crystal & space group & method & bulk elastic modulus [GPa] \\
\hline
RbBS2 & #167 & r2SCAN+rVV10 & 19 \\
gadolinium tantalum oxide GdTa3O9 & #11 & r2SCAN meta-GGA & 148 \\
Mg2CdTeSe2 & #36 & r2SCAN+rVV10 & 47 \\
intermetallic Ti2ZnIn & #123 & GGA-PBEsol & 115 \\
Sc5Co2In4 & Pbam & r2SCAN meta-GGA & 83 \\
LiBa2CuN2 & P42/mnm & r2SCAN+rVV10 & 60 \\
intermetallic Ag2CdIn & #25 & r2SCAN meta-GGA & 78 \\
mitrofanovite Pt3Te4 & - & r2SCAN+rVV10 & 65 \\
Ge3Te2Se & P-3m1 & r2SCAN+rVV10 & 59 \\
Cd4TeS3 & #215 & r2SCAN+rVV10 & 57 \\
θ-Fe4Al13 & #12 & r2SCAN meta-GGA & 127 \\
Hf2MoPd & Fm-3m & r2SCAN meta-GGA & 171 \\
strontium indium nitride Sr6In2N & #225 & r2SCAN meta-GGA & 26 \\
Li3Ag & Pmmn & r2SCAN meta-GGA & 26 \\
Cd2BeTe3 & Cc & r2SCAN+rVV10 & 48 \\
Sc2SnTe4 & C2/m & r2SCAN meta-GGA & 37 \\